Simulation summary

r²SCAN+rVV10 shifted to the HSE06 gap gives ordered Cs0.625K0.375Cl [No. 166] a n∞ of 1.57, a high-frequency relative permittivity of 2.47, a n(589 nm) of 1.59, a double refraction at long wavelengths of 0.001, a birefringence at 589 nm of 0.002 and an Abbe number of 49. r²SCAN+U+rVV10 shifted to the HSE06 gap gives Na6Mn3Br14 [P3] a n∞ of 1.93, a high-frequency relative permittivity of 3.73, a n(589 nm) of 1.87, a double refraction at long wavelengths of 0.007, a birefringence at 589 nm of 0.117 and an E_onset (direct absorption, α = 1/μm) of 1.33 eV. r²SCAN shifted to the HSE06 gap + spin-orbit coupling gives K2AcNpO6 [No. 14] a n∞ of 1.97, a high-frequency relative permittivity of 3.86, a n(589 nm) of 2.03, a double refraction at long wavelengths of 0.003, a birefringence at 589 nm of 0.002 and an E_onset (direct absorption, α = 1/μm) of 2.96 eV. r²SCAN+rVV10 shifted to the HSE06 gap gives ReTe2 [No. 2] a n∞ of 3.73, a high-frequency relative permittivity of 13.9, a n(589 nm) of 4.69, a double refraction at long wavelengths of 0.659, a birefringence at 589 nm of 1.420 and an E_onset (direct absorption, α = 1/μm) of 1.29 eV. r²SCAN shifted to the HSE06 gap predicts that K3YAc2O6 [No. 12] has a n∞ of 1.82, a high-frequency relative permittivity of 3.32, a n(589 nm) of 1.85, a double refraction at long wavelengths of 0.073, a birefringence at 589 nm of 0.079 and an Abbe number of 37. r²SCAN+rVV10 shifted to the HSE06 gap gives Cs2PoI6 [Fm-3m] a n∞ of 2.38, a high-frequency relative permittivity of 5.66, a n(589 nm) of 2.74, an E_onset (direct absorption, α = 1/μm) of 2.48 eV, a computed E_onset − Eg of 0.30 eV and an E_onset (direct absorption, α = 10/μm) of 2.63 eV. r²SCAN+U+rVV10 shifted to the HSE06 gap gives NiSnCl6 [P-31c] a n∞ of 1.89, a high-frequency relative permittivity of 3.59, a n(589 nm) of 1.94, a double refraction at long wavelengths of 0.037, a birefringence at 589 nm of 0.041 and an Abbe number of 28. r²SCAN+rVV10 shifted to the HSE06 gap gives LaSBr [No. 14] a n∞ of 2.21, a high-frequency relative permittivity of 4.87, a n(589 nm) of 2.30, a double refraction at long wavelengths of 0.095, a birefringence at 589 nm of 0.116 and an Abbe number of 17. r²SCAN shifted to the HSE06 gap + spin-orbit coupling predicts that Bi2CuTaO6 [No. 14] has a n∞ of 2.47, a high-frequency relative permittivity of 6.09, a n(589 nm) of 2.65, a double refraction at long wavelengths of 0.104, a birefringence at 589 nm of 0.149 and an E_onset (direct absorption, α = 1/μm) of 2.54 eV. r²SCAN+U shifted to the HSE06 gap predicts that CrSbO4 [No. 109] has a n∞ of 2.05, a high-frequency relative permittivity of 4.22, a n(589 nm) of 2.10, a double refraction at long wavelengths of 0.136, a birefringence at 589 nm of 0.144 and an Abbe number of 31. r²SCAN shifted to the HSE06 gap predicts that Y3NCl6 [No. 2] has a n∞ of 1.92, a high-frequency relative permittivity of 3.68, a n(589 nm) of 1.96, a double refraction at long wavelengths of 0.033, a birefringence at 589 nm of 0.036 and an Abbe number of 32. r²SCAN+rVV10 shifted to the HSE06 gap gives Ba4NpS6 [No. 167] a n∞ of 2.20, a high-frequency relative permittivity of 4.85, a n(589 nm) of 2.30, a double refraction at long wavelengths of 0.023, a birefringence at 589 nm of 0.022 and an E_onset (direct absorption, α = 1/μm) of 2.84 eV. r²SCAN shifted to the HSE06 gap gives EuLuF5 [No. 15] a n∞ of 1.60, a high-frequency relative permittivity of 2.56, a n(589 nm) of 1.62, a double refraction at long wavelengths of 0.013, a birefringence at 589 nm of 0.013 and an Abbe number of 47. r²SCAN+rVV10 shifted to the HSE06 gap predicts that smirnite (Bi2O2(TeO3)) has a n∞ of 2.25, a high-frequency relative permittivity of 5.06, a n(589 nm) of 2.34, a double refraction at long wavelengths of 0.047, a birefringence at 589 nm of 0.056 and an Abbe number of 19. Experiment gives Bi2O2(TeO3) (Aem2) a refractive index of 2.35 (smirnite, at 589 nm, least principal value). r²SCAN shifted to the HSE06 gap gives MgS [No. 160] a n∞ of 1.97, a high-frequency relative permittivity of 3.87, a n(589 nm) of 2.02, a double refraction at long wavelengths of 0.009, a birefringence at 589 nm of 0.011 and an Abbe number of 25. Experiment gives MgS (Fm-3m) a refractive index of 2.268 (at 589 nm, 298 K). Experiment gives MgS (rock salt, Fm-3m) an electronic permittivity of 5.1. r²SCAN+rVV10 shifted to the HSE06 gap gives CaReO4I [No. 12] a n∞ of 1.87, a high-frequency relative permittivity of 3.48, a n(589 nm) of 1.95, a double refraction at long wavelengths of 0.015, a birefringence at 589 nm of 0.021 and an Abbe number of 9.9. r²SCAN shifted to the HSE06 gap gives K2Li2PbO4 [No. 12] a n∞ of 1.90, a high-frequency relative permittivity of 3.60, a n(589 nm) of 1.96, a double refraction at long wavelengths of 0.093, a birefringence at 589 nm of 0.109 and an Abbe number of 16. r²SCAN shifted to the HSE06 gap predicts that K3CdH5 [No. 140] has a n∞ of 1.70, a high-frequency relative permittivity of 2.87, a n(589 nm) of 1.74, a double refraction at long wavelengths of 0.023, a birefringence at 589 nm of 0.026 and an Abbe number of 22. r²SCAN shifted to the HSE06 gap gives Ba2BiPuO6 [C2/m] a n∞ of 2.33, a high-frequency relative permittivity of 5.43, a n(589 nm) of 2.51, a double refraction at long wavelengths of 0.030, a birefringence at 589 nm of 0.042 and an E_onset (direct absorption, α = 1/μm) of 2.90 eV. r²SCAN+U+rVV10 shifted to the HSE06 gap predicts that GdCrI6 [No. 5] has a n∞ of 2.28, a high-frequency relative permittivity of 5.19, a n(589 nm) of 2.83, a double refraction at long wavelengths of 0.064, a birefringence at 589 nm of 0.190 and an E_onset (direct absorption, α = 1/μm) of 2.08 eV. r²SCAN shifted to the HSE06 gap gives Nd2Ti3O8Cl2 [No. 60] a n∞ of 2.07, a high-frequency relative permittivity of 4.30, a n(589 nm) of 2.12, a double refraction at long wavelengths of 0.030, a birefringence at 589 nm of 0.037 and an Abbe number of 30. r²SCAN+rVV10 shifted to the HSE06 gap predicts that K2Pb3Br8 [No. 12] has a n∞ of 1.94, a high-frequency relative permittivity of 3.75, a n(589 nm) of 2.01, a double refraction at long wavelengths of 0.013, a birefringence at 589 nm of 0.017 and an Abbe number of 18. r²SCAN+U shifted to the HSE06 gap gives K3Tl3NiF8 [No. 166] a n∞ of 1.67, a high-frequency relative permittivity of 2.81, a n(589 nm) of 1.71, a double refraction at long wavelengths of 0.031, a birefringence at 589 nm of 0.045 and an Abbe number of 24. r²SCAN shifted to the HSE06 gap gives cubic double perovskite Ba2GdRuO6 a n∞ of 2.28, a high-frequency relative permittivity of 5.18, a n(589 nm) of 2.42, an E_onset (direct absorption, α = 1/μm) of 2.96 eV, a computed E_onset − Eg of 0.76 eV and an E_onset (direct absorption, α = 10/μm) of 3.00 eV.